Simulation summary

Q: What does r2SCAN+rVV10 give for the band of the O-H stretch of OH bonded to Si (one mode per cell) at the reacting site before the step Zr-O-H* + HfCl4 → Zr-O-HfCl3* + HCl (earlier: ZrCl4 binds at O-H and loses Cl as HCl, then H2O replaces the grafted group's Cl with OH, releasing HCl (three times)) on hydroxylated α-cristobalite SiO2(101) (single silanols, 4.9 OH/nm²) (supercell cross-section 1.6 nm²) (remark: not checked against measurements)?
A: The infrared intensity per cell for polarization perpendicular to the surface is 6.9 km/mol.